Relaxed structures from a DFT study of Ru on Si's site at the Lomer edge dislocation in Si (Fd-3m)

They can include metastable forms and reference structures, such as a clean host or a free molecule. Learned potentials proposed many of the starting structures, and made any amorphous part.

The defect in the dipole's cell (RuSi559, charge -1, net moment 1 μB), relaxed in r2SCAN:
560
Lattice="19.118 -19.3038 -1.9265 19.1181 19.3038 1.9234 0 0 15.3992" pbc="T T T"
Si 19.199 -17.246 -0.002
Si 21.216 -15.862 -0.002
Si 17.387 -15.841 -0.002
Si 15.892 -11.682 -0.001
Si 19.63 -11.735 -0.002
Si 23.472 -11.724 -0.003
Si 12.124 -11.561 0
Si 25.451 -10.356 -0.004
Si 10.193 -10.296 -0.001
Si 14.047 -10.296 0
Si 17.781 -10.319 -0.002
Si 21.553 -10.338 -0.004
Si 8.274 -6.474 0
Si 12.115 -6.473 -0.001
Si 15.825 -6.311 0
Si 19.533 -6.19 -0.002
Si 23.414 -6.137 -0.012
Si 27.363 -6 -0.011
Si 31.287 -6.039 0.005
Si 10.194 -5.238 0
Si 6.492 -5.023 0
Si 13.897 -5.024 -0.001
Si 17.577 -4.815 -0.002
Si 21.396 -4.798 -0.006
Si 25.303 -4.687 -0.033
Si 33.349 -4.741 -0.003
Si 29.347 -4.561 -0.026
Si 9.002 -1.243 -0.001
Si 11.384 -1.244 -0.001
Si 5.412 -0.763 0
Si 14.972 -0.763 -0.001
Si 1.544 -0.707 0
Si 18.841 -0.705 -0.001
Si 22.708 -0.652 -0.006
Si 35.91 -0.665 -0.004
Si 31.972 -0.552 -0.015
Si 18.849 -18.591 1.923
Si 17.578 -14.485 1.923
Si 21.396 -14.491 1.923
Si 19.53 -13.104 1.922
Si 23.396 -13.128 1.922
Si 15.82 -12.997 1.922
Si 10.194 -9.016 1.925
Si 14.047 -9.014 1.926
Si 17.783 -8.983 1.924
Si 21.558 -8.943 1.919
Si 25.455 -8.917 1.919
Si 29.313 -8.914 1.921
Si 8.263 -7.749 1.925
Si 12.125 -7.749 1.924
Si 15.891 -7.625 1.925
Si 19.627 -7.559 1.922
Si 23.475 -7.549 1.913
Si 27.38 -7.46 1.91
Si 10.193 -3.992 1.924
Si 6.583 -3.721 1.925
Si 13.804 -3.721 1.924
Si 17.388 -3.458 1.923
Si 21.217 -3.429 1.92
Si 25.165 -3.334 1.918
Si 33.465 -3.34 1.92
Si 29.311 -3.109 1.904
Si 8.504 -2.477 1.924
Si 11.882 -2.478 1.924
Si 4.987 -2.097 1.925
Si 15.4 -2.097 1.923
Si 19.196 -2.05 1.922
Si 23.056 -2.011 1.916
Si 35.571 -2.019 1.921
Si 27.054 -1.886 1.87
Si 31.567 -1.894 1.916
Si 7.938 1.899 1.924
Si 12.445 1.898 1.924
Si 3.938 2.026 1.925
Si 16.445 2.024 1.924
Si 20.3 2.059 1.925
Si 24.086 2.102 1.921
Si 34.52 2.098 1.92
Si 27.612 2.443 1.903
Si 30.993 2.46 1.91
Si 10.192 3.116 1.924
Si 6.044 3.348 1.924
Si 14.34 3.345 1.925
Si 18.286 3.44 1.925
Si 22.108 3.467 1.928
Si 25.7 3.708 1.919
Si 32.913 3.712 1.919
Si 29.298 3.968 1.91
Si 8.258 7.494 1.924
Si 12.129 7.49 1.924
Si 16.037 7.572 1.925
Si 19.878 7.565 1.925
Si 23.613 7.62 1.923
Si 27.38 7.742 1.922
Si 10.195 8.938 1.923
Si 14.059 8.938 1.925
Si 17.956 8.958 1.925
Si 21.725 8.983 1.924
Si 25.457 9.007 1.923
Si 23.683 12.992 1.924
Si 16.119 13.136 1.926
Si 19.981 13.108 1.925
Si 18.12 14.498 1.924
Si 21.932 14.487 1.924
Si 19.198 -17.246 3.848
Si 21.215 -15.862 3.848
Si 17.388 -15.841 3.848
Si 15.89 -11.685 3.849
Si 19.629 -11.735 3.847
Si 23.471 -11.724 3.846
Si 12.119 -11.572 3.849
Si 25.45 -10.355 3.844
Si 14.042 -10.303 3.849
Si 17.779 -10.32 3.848
Si 21.552 -10.337 3.845
Si 8.273 -6.473 3.849
Si 12.114 -6.473 3.849
Si 15.825 -6.31 3.849
Si 19.531 -6.191 3.847
Si 23.399 -6.159 3.846
Si 27.351 -6.024 3.844
Si 31.273 -6.03 3.846
Si 10.193 -5.238 3.849
Si 6.491 -5.023 3.849
Si 13.897 -5.023 3.849
Si 17.577 -4.815 3.848
Si 21.395 -4.801 3.846
Si 25.288 -4.729 3.842
Si 33.338 -4.737 3.846
Si 29.313 -4.56 3.838
Si 9.002 -1.243 3.849
Si 11.384 -1.244 3.849
Si 5.411 -0.763 3.85
Si 14.975 -0.763 3.848
Si 1.54 -0.707 3.85
Si 18.847 -0.708 3.848
Si 22.72 -0.666 3.846
Si 35.904 -0.665 3.846
Si 26.66 -0.553 3.826
Si 31.961 -0.548 3.844
Si 7.545 0.548 3.849
Si 12.84 0.547 3.849
Si 3.604 0.671 3.85
Si 16.782 0.67 3.848
Si 20.656 0.713 3.847
Si 24.528 0.768 3.843
Si 34.094 0.766 3.846
Si 28.116 1.236 3.843
Si 30.499 1.239 3.845
Si 10.192 4.578 3.849
Si 6.17 4.747 3.849
Si 14.215 4.744 3.849
Si 18.109 4.81 3.85
Si 25.609 5.013 3.844
Si 33.011 5.015 3.844
Si 29.305 5.218 3.838
Si 8.231 6.044 3.849
Si 12.154 6.041 3.849
Si 23.682 6.305 3.847
Si 27.391 6.464 3.846
Si 31.224 6.46 3.843
Si 21.726 10.318 3.849
Si 25.458 10.29 3.849
Si 19.882 11.74 3.85
Si 23.616 11.679 3.849
Si 22.119 15.845 3.849
Si 18.294 15.87 3.849
Si 20.31 17.253 3.848
Si 21.923 4.819 3.851
Si 16.109 6.17 3.85
Si 19.973 6.199 3.851
Si 17.957 10.348 3.85
Si 14.062 10.368 3.853
Si 16.042 11.734 3.85
Si 12.141 11.82 3.851
Si 18.849 -18.591 5.773
Si 17.579 -14.484 5.773
Si 21.396 -14.49 5.773
Si 19.531 -13.102 5.773
Si 23.396 -13.127 5.772
Si 15.82 -12.997 5.775
Si 10.194 -9.015 5.774
Si 14.047 -9.014 5.772
Si 17.782 -8.983 5.773
Si 21.553 -8.949 5.772
Si 25.451 -8.924 5.773
Si 29.311 -8.917 5.772
Si 8.262 -7.749 5.774
Si 12.124 -7.749 5.773
Si 15.891 -7.625 5.772
Si 19.626 -7.559 5.772
Si 23.469 -7.561 5.772
Si 27.376 -7.469 5.772
Si 10.193 -3.992 5.774
Si 6.583 -3.721 5.774
Si 13.804 -3.722 5.774
Si 17.388 -3.459 5.773
Si 21.215 -3.433 5.773
Si 25.162 -3.34 5.772
Si 33.462 -3.341 5.772
Si 29.31 -3.109 5.772
Si 8.504 -2.476 5.774
Si 11.882 -2.478 5.774
Si 4.986 -2.097 5.774
Si 15.4 -2.097 5.773
Si 19.197 -2.051 5.773
Si 23.055 -2.016 5.773
Si 35.569 -2.019 5.772
Si 27.052 -1.891 5.773
Si 31.566 -1.894 5.772
Si 7.938 1.899 5.774
Si 12.447 1.898 5.774
Si 3.938 2.026 5.774
Si 16.448 2.023 5.773
Si 20.307 2.055 5.773
Si 24.104 2.094 5.773
Si 34.52 2.099 5.772
Si 27.62 2.467 5.772
Si 30.997 2.47 5.773
Si 10.192 3.116 5.774
Si 6.043 3.348 5.774
Si 14.342 3.345 5.774
Si 18.29 3.438 5.773
Si 22.118 3.46 5.773
Si 25.701 3.717 5.773
Si 32.918 3.717 5.772
Si 29.307 3.984 5.772
Si 8.257 7.493 5.773
Si 12.129 7.49 5.774
Si 16.037 7.571 5.776
Si 19.877 7.566 5.774
Si 23.616 7.617 5.773
Si 27.382 7.737 5.773
Si 10.193 8.938 5.772
Si 14.06 8.935 5.776
Si 17.955 8.958 5.775
Si 21.727 8.981 5.773
Si 25.459 9.004 5.773
Si 29.311 9.006 5.773
Si 23.681 12.993 5.773
Si 16.111 13.139 5.774
Si 19.977 13.109 5.774
Si 18.113 14.499 5.773
Si 21.929 14.488 5.773
Si 19.199 -17.246 7.698
Si 21.216 -15.862 7.697
Si 17.388 -15.841 7.698
Si 15.892 -11.682 7.699
Si 19.63 -11.735 7.699
Si 23.472 -11.724 7.698
Si 12.124 -11.562 7.698
Si 25.45 -10.356 7.7
Si 10.193 -10.296 7.699
Si 14.047 -10.296 7.697
Si 17.781 -10.319 7.698
Si 21.553 -10.337 7.7
Si 8.273 -6.474 7.699
Si 12.114 -6.473 7.698
Si 15.824 -6.311 7.698
Si 19.531 -6.192 7.698
Si 23.399 -6.159 7.699
Si 27.351 -6.024 7.701
Si 31.273 -6.03 7.699
Si 10.193 -5.238 7.699
Si 6.491 -5.023 7.699
Si 13.897 -5.024 7.698
Si 17.576 -4.816 7.698
Si 21.394 -4.802 7.7
Si 25.288 -4.729 7.702
Si 33.338 -4.737 7.699
Si 29.313 -4.56 7.706
Si 9.002 -1.243 7.699
Si 11.384 -1.244 7.699
Si 5.411 -0.763 7.699
Si 14.975 -0.763 7.698
Si 1.54 -0.707 7.699
Si 18.847 -0.708 7.699
Si 22.72 -0.666 7.7
Si 35.904 -0.665 7.697
Si 26.66 -0.552 7.719
Si 31.961 -0.548 7.7
Si 7.545 0.548 7.699
Si 12.84 0.547 7.699
Si 3.604 0.671 7.699
Si 16.782 0.67 7.698
Si 20.656 0.713 7.699
Si 24.528 0.768 7.703
Si 34.094 0.766 7.697
Si 28.116 1.236 7.702
Si 30.499 1.239 7.701
Si 10.192 4.578 7.699
Si 6.17 4.748 7.699
Si 14.215 4.744 7.699
Si 18.11 4.808 7.698
Si 21.923 4.819 7.695
Si 25.61 5.013 7.702
Si 33.012 5.015 7.7
Si 29.305 5.218 7.707
Si 8.231 6.045 7.699
Si 12.154 6.041 7.699
Si 16.11 6.167 7.698
Si 19.974 6.198 7.696
Si 23.683 6.304 7.699
Si 27.391 6.463 7.7
Si 31.224 6.459 7.701
Si 17.955 10.35 7.699
Si 21.725 10.319 7.697
Si 25.458 10.291 7.697
Si 14.057 10.374 7.699
Si 16.038 11.737 7.699
Si 19.88 11.741 7.698
Si 23.615 11.679 7.697
Si 12.132 11.829 7.699
Si 22.117 15.845 7.698
Si 18.292 15.87 7.699
Si 20.309 17.252 7.698
Si 18.852 -18.591 9.623
Si 17.579 -14.484 9.623
Si 21.396 -14.491 9.623
Si 19.531 -13.104 9.623
Si 23.396 -13.128 9.623
Si 15.821 -12.996 9.624
Si 10.194 -9.015 9.624
Si 14.048 -9.012 9.623
Si 17.783 -8.983 9.623
Si 21.558 -8.943 9.626
Si 25.454 -8.917 9.626
Si 29.313 -8.914 9.624
Si 8.262 -7.749 9.624
Si 12.125 -7.748 9.623
Si 15.892 -7.624 9.623
Si 19.627 -7.559 9.624
Si 23.475 -7.549 9.632
Si 27.38 -7.46 9.634
Si 10.193 -3.992 9.624
Si 6.583 -3.722 9.624
Si 13.804 -3.722 9.623
Si 17.387 -3.458 9.623
Si 21.217 -3.429 9.625
Si 25.165 -3.334 9.626
Si 33.465 -3.34 9.625
Si 29.311 -3.109 9.64
Si 8.504 -2.477 9.623
Si 11.882 -2.478 9.624
Si 4.987 -2.097 9.624
Si 15.399 -2.097 9.623
Si 19.196 -2.051 9.624
Si 23.056 -2.011 9.629
Si 35.571 -2.019 9.622
Si 31.567 -1.894 9.628
Si 7.938 1.899 9.623
Si 12.445 1.898 9.623
Si 3.938 2.026 9.624
Si 16.445 2.024 9.623
Si 20.3 2.058 9.622
Si 24.086 2.102 9.626
Si 34.52 2.098 9.623
Si 27.612 2.443 9.642
Si 30.993 2.46 9.636
Si 10.191 3.116 9.623
Si 6.043 3.349 9.623
Si 14.34 3.345 9.623
Si 18.286 3.439 9.623
Si 22.108 3.467 9.619
Si 25.7 3.708 9.627
Si 32.913 3.712 9.626
Si 29.298 3.968 9.635
Si 8.257 7.493 9.624
Si 12.129 7.49 9.623
Si 16.037 7.57 9.622
Si 19.878 7.564 9.621
Si 23.613 7.62 9.622
Si 27.38 7.742 9.623
Si 10.193 8.938 9.625
Si 14.06 8.935 9.621
Si 17.956 8.957 9.622
Si 21.725 8.983 9.622
Si 25.457 9.007 9.622
Si 23.682 12.993 9.622
Si 16.111 13.139 9.624
Si 19.977 13.109 9.623
Si 18.114 14.498 9.623
Si 21.929 14.487 9.623
Si 27.054 -1.886 9.675
Si 19.2 -17.246 11.548
Si 21.216 -15.862 11.547
Si 17.388 -15.842 11.548
Si 15.891 -11.682 11.548
Si 19.63 -11.735 11.548
Si 23.472 -11.724 11.547
Si 12.123 -11.563 11.549
Si 25.451 -10.356 11.549
Si 10.193 -10.296 11.549
Si 14.046 -10.297 11.548
Si 17.781 -10.319 11.548
Si 21.552 -10.338 11.548
Si 8.274 -6.474 11.549
Si 12.115 -6.473 11.548
Si 15.826 -6.31 11.548
Si 19.534 -6.189 11.548
Si 31.287 -6.039 11.541
Si 10.194 -5.238 11.549
Si 6.492 -5.023 11.549
Si 13.897 -5.023 11.548
Si 17.577 -4.815 11.548
Si 33.349 -4.741 11.548
Si 9.002 -1.243 11.548
Si 11.384 -1.244 11.549
Si 5.412 -0.763 11.549
Si 14.971 -0.763 11.548
Si 1.544 -0.707 11.549
Si 18.84 -0.706 11.548
Si 35.91 -0.665 11.547
Si 7.546 0.548 11.548
Si 12.838 0.547 11.548
Si 3.606 0.671 11.549
Si 16.778 0.671 11.548
Si 20.647 0.717 11.546
Si 24.52 0.777 11.547
Si 34.097 0.763 11.547
Si 10.192 4.578 11.549
Si 6.17 4.747 11.549
Si 14.215 4.744 11.549
Si 18.108 4.81 11.548
Si 21.922 4.82 11.546
Si 25.607 5.016 11.548
Si 33.013 5.017 11.548
Si 29.31 5.232 11.548
Si 8.231 6.044 11.549
Si 12.154 6.042 11.549
Si 16.108 6.17 11.548
Si 19.973 6.199 11.547
Si 23.681 6.307 11.546
Si 27.389 6.466 11.548
Si 31.23 6.467 11.546
Si 17.958 10.347 11.547
Si 21.726 10.318 11.547
Si 25.458 10.291 11.547
Si 14.062 10.368 11.545
Si 16.042 11.734 11.547
Si 19.882 11.74 11.547
Si 23.615 11.679 11.547
Si 12.141 11.82 11.547
Si 22.119 15.845 11.548
Si 18.294 15.87 11.548
Si 20.31 17.252 11.548
Si 23.414 -6.136 11.557
Si 27.363 -6 11.556
Si 21.396 -4.798 11.551
Si 25.303 -4.687 11.577
Si 29.346 -4.561 11.57
Si 22.707 -0.653 11.551
Si 31.972 -0.552 11.559
Si 28.097 1.194 11.577
Si 30.487 1.221 11.559
Si 26.613 -0.602 11.676
Si 18.852 -18.591 13.473
Si 17.579 -14.485 13.472
Si 21.396 -14.491 13.472
Si 19.531 -13.104 13.472
Si 23.397 -13.128 13.472
Si 15.822 -12.996 13.473
Si 10.194 -9.014 13.474
Si 14.048 -9.012 13.473
Si 17.783 -8.982 13.473
Si 21.557 -8.944 13.472
Si 25.455 -8.916 13.472
Si 29.313 -8.913 13.472
Si 8.262 -7.749 13.474
Si 12.125 -7.748 13.473
Si 15.892 -7.624 13.473
Si 19.627 -7.558 13.472
Si 23.473 -7.552 13.472
Si 27.38 -7.46 13.472
Si 10.193 -3.992 13.474
Si 6.585 -3.722 13.474
Si 13.802 -3.722 13.473
Si 17.38 -3.458 13.473
Si 21.2 -3.425 13.472
Si 33.508 -3.344 13.472
Si 25.207 -3.197 13.472
Si 29.381 -3.072 13.472
Si 8.505 -2.477 13.473
Si 11.881 -2.478 13.474
Si 4.991 -2.097 13.474
Si 15.395 -2.096 13.473
Si 19.185 -2.05 13.473
Si 23.032 -2.007 13.472
Si 35.595 -2.023 13.472
Ru 27.138 -1.94 13.473
Si 31.615 -1.928 13.471
Si 7.938 1.899 13.473
Si 12.445 1.898 13.473
Si 3.939 2.025 13.474
Si 16.445 2.025 13.473
Si 20.301 2.059 13.473
Si 24.083 2.101 13.472
Si 34.521 2.098 13.471
Si 27.62 2.475 13.472
Si 30.993 2.466 13.473
Si 10.192 3.116 13.474
Si 6.044 3.348 13.473
Si 14.34 3.346 13.474
Si 18.286 3.44 13.473
Si 22.109 3.469 13.473
Si 25.693 3.714 13.472
Si 32.915 3.713 13.472
Si 29.309 3.987 13.472
Si 8.258 7.493 13.474
Si 12.129 7.49 13.474
Si 16.036 7.572 13.473
Si 19.878 7.564 13.473
Si 23.613 7.619 13.472
Si 27.38 7.742 13.472
Si 10.195 8.938 13.475
Si 14.059 8.938 13.473
Si 17.956 8.958 13.473
Si 21.725 8.983 13.473
Si 25.457 9.007 13.472
Si 23.683 12.993 13.472
Si 16.119 13.136 13.471
Si 19.981 13.108 13.472
Si 18.119 14.498 13.473
Si 21.932 14.488 13.473
Si 26.612 -0.601 15.269
Si 7.546 0.548 15.399
Si 12.838 0.547 15.398
Si 3.606 0.671 15.399
Si 16.778 0.671 15.398
Si 20.647 0.717 15.4
Si 24.52 0.778 15.398
Si 34.097 0.763 15.396
Si 28.097 1.195 15.367
Si 30.487 1.22 15.387
Si 10.192 4.578 15.399
Si 6.17 4.747 15.398
Si 14.215 4.744 15.399
Si 18.108 4.81 15.399
Si 21.922 4.82 15.4
Si 25.607 5.016 15.396
Si 33.013 5.017 15.396
Si 29.31 5.232 15.396
Si 8.231 6.044 15.399
Si 12.155 6.041 15.399
Si 16.108 6.17 15.399
Si 19.973 6.199 15.399
Si 23.681 6.307 15.398
Si 27.389 6.466 15.397
Si 31.23 6.467 15.398
Si 17.957 10.348 15.399
Si 21.725 10.319 15.398
Si 25.457 10.291 15.397
Si 14.06 10.372 15.399
Si 16.041 11.736 15.399
Si 19.882 11.741 15.398
Si 23.615 11.68 15.397
Si 12.139 11.826 15.399
Si 22.126 15.844 15.398
Si 18.312 15.867 15.398
Si 20.321 17.252 15.398
